MACE-MPA-0 (machine-learned potential) run on FeCo2Pd [Pmm2] finished: lowest zone-centre optic mode frequency (negative when imaginary) = 82.50 cm⁻¹
r2SCAN run on Hg2Pt [P4/mmm] finished: lowest zone-centre optic mode frequency (negative when imaginary) = 51.37 cm⁻¹